Calculated properties

Q: What does r2SCAN give for N on O's site next to a vacancy of Al in α-Al2O3 (R-3c) (charge -3, C1 symmetry)?
A: The average distance between the defect N atom and 3 neighboring Al atoms is 1.849 Å and the total magnetic moment (spin contribution) is 1 μB.